First-principles data

At the harmonic phonons (r²SCAN+U, with PBEsol+U's Born charges) level, Cu2FeO2(BO3) (P21/c) shows an RMS displacement of Cu along one axis at 298 K (r2SCAN+U) of 0.075 Å and an average vibrational frequency of Cu atoms (r2SCAN+U) of 208 cm-1. At the harmonic phonons (r²SCAN+U, with PBEsol+U's Born charges) level, Cu3Mo2O9 (P-1) shows an RMS displacement of Cu along one axis at 298 K (r2SCAN+U) of 0.101 Å, an average vibrational frequency of Cu atoms (r2SCAN+U) of 201 cm-1 and a r2SCAN+U frequency of the softest mode among the zone-centre optic and cell-doubling phonons of 41 cm-1.